DFT results

When O abstraction from HCHO* forming CH2* and O* on Ru(0001) functionalized with 2.5 acac per nm² (1.59 nm² cell, acac: acetylacetonate) is calculated with harmonic transition-state theory on r2SCAN+rVV10//rev-vdW-DF2 (remark: the same calculation in rev-vdW-DF2 missed its lab check on clean surfaces' barriers; the barrier may be too high, as the path starts above the reactants' lowest state; any barrier to entering the layer is left out), the log10 of the reactive uptake coefficient at 300 °C, excluding site blocking by the layer is -0.1.
We ran DFT (PBEsol) on the band of the antisymmetric C-H stretch of CH3 bonded to N (the lower in wavenumber of 2 such; 2 modes per cell) at the reacting site before the step O-Hf(C5H5)(NMe2)(OH)* + H2O → O-Hf(C5H5)(OH)2* + HNMe2 (earlier: HfCp(NMe2)3 binds at O-H and loses NMe2 as HNMe2, then H2O replaces the grafted group's NMe2 with OH, releasing HNMe2) on α-cristobalite SiO2(101) with a single-silanol density of 4.9 nm⁻² (computational cell 1.6 nm² in area) (remark: not checked against measurements; rough, from few k-points) and found that its per-cell infrared absorption intensity summed over x and y in the surface plane is 48 km/mol.
When Si diffusion along the Σ3 (111)[1-10] symmetric tilt grain boundary in fcc Cu is calculated with DFT (PBEsol) (remark: the same calculation in r2SCAN missed its lab check), the segregation energy relative to the most stable site in bulk Cu (negative = favourable) is -0.02 eV.
When an O vacancy near the interface of HfO2 on GaN(0001) (3.7 Å into the amorphous HfO2 from interface 1, the Ga face, (0001), of GaN against HfO2, at a site bonded to 3 Hf, Fermi level at the VBM of GaN, against O2 molecules) is calculated with DFT (r2SCAN) (remark: one site in one model; not checked against measurements), the defect formation energy E_f for q = 0 is 6.48 eV.